When AgSO4 (space group P-1) is calculated with DFT-r2SCAN, the lowest optical phonon at the zone centre (negative if imaginary) is 66.17 cm⁻¹.

When MgTaCo2 (space group P4/mmm) is calculated with MACE-MPA-0 (machine-learned potential), the lowest optical phonon at the zone centre (negative if imaginary) is 125.8 cm⁻¹.

We ran DFT-PBEsol on Rb2Cs2HgP2 (space group R-3m) and found that its calculated smallest direct gap is 1.046 eV.

We ran DFT-r2SCAN on Cd2ZnSe3 (space group P3m1) and found that its lowest optical phonon at the zone centre (negative if imaginary) is 31.14 cm⁻¹.